Computed values

gaseous GaCl2(hfac), name: dichloro(hexafluoroacetylacetonato)gallium
functional: ωB97M-V//ωB97X-D3(BJ)
C 2p character of the excess-electron orbital in the relaxed anion: 65 %
O 2p character of the excess-electron orbital in the relaxed anion: 26 %
F 2p character of the excess-electron orbital in the relaxed anion: 5 %
excess-electron orbital RMS radius (optimised anion): 1.9 Å